CaHBr [P4/nmm], holes
functional: HSE06 + SOC
(PF/τ)_max (300 K, abs(S) ≥ 100 μV/K): 6.9 ×10¹⁰ W/(m K² s)

BaLiP [#194], conduction-band electrons
functional: r2SCAN + SOC
highest power factor normalised by the relaxation time at 300 K: 15 ×10¹⁰ W/(m K² s)
highest power factor normalised by the relaxation time at 600 K: 43 ×10¹⁰ W/(m K² s)
highest power factor normalised by the relaxation time at 900 K: 76 ×10¹⁰ W/(m K² s)

BiCa2Ba2AsO [#107], holes
functional: r2SCAN + SOC
remark: The undoped crystal's own electrons and holes change the coefficient by 10 μV/K or more up to 10¹⁹ per cm³ at 600 K and up to 10¹⁹ at 900 K, and the second set's often at heavier doping and lower temperature too. Those values hang on the gap, and on giving electrons and holes the same relaxation time. r2SCAN usually makes a gap too narrow. HSE06 gives these bands a gap of 0.39 eV
highest power factor normalised by the relaxation time at 300 K: 4.1 ×10¹⁰ W/(m K² s)
highest power factor normalised by the relaxation time at 600 K: 9.0 ×10¹⁰ W/(m K² s)
highest power factor normalised by the relaxation time at 900 K: 12 ×10¹⁰ W/(m K² s)

Pt2KS3 [#166], conduction-band electrons
functional: HSE06 + SOC
highest power factor normalised by the relaxation time at 300 K: 11 ×10¹⁰ W/(m K² s)
highest power factor normalised by the relaxation time at 600 K: 28 ×10¹⁰ W/(m K² s)
highest power factor normalised by the relaxation time at 900 K: 41 ×10¹⁰ W/(m K² s)

rhombohedral TaBiBa2O6, holes
functional: r2SCAN + SOC
highest power factor normalised by the relaxation time at 300 K: 10 ×10¹⁰ W/(m K² s)
highest power factor normalised by the relaxation time at 600 K: 30 ×10¹⁰ W/(m K² s)
highest power factor normalised by the relaxation time at 900 K: 53 ×10¹⁰ W/(m K² s)

C2H8Li2N10O3 [P-1], holes
functional: HSE06 + SOC
remark: The holes are so heavy that they may hop rather than move in bands, which the calculation assumes
highest power factor normalised by the relaxation time at 300 K: 2.5 ×10¹⁰ W/(m K² s)
highest power factor normalised by the relaxation time at 600 K: 1.7 ×10¹⁰ W/(m K² s)
highest power factor normalised by the relaxation time at 900 K: 1.7 ×10¹⁰ W/(m K² s)

RhAuS2 [#166], conduction-band electrons
functional: HSE06 + SOC
highest power factor normalised by the relaxation time at 300 K: 17 ×10¹⁰ W/(m K² s)
highest power factor normalised by the relaxation time at 600 K: 49 ×10¹⁰ W/(m K² s)
highest power factor normalised by the relaxation time at 900 K: 96 ×10¹⁰ W/(m K² s)

InRhO3 [Pnma], electrons
functional: HSE06 + SOC
(PF/τ)_max (300 K, abs(S) ≥ 100 μV/K): 2.8 ×10¹⁰ W/(m K² s)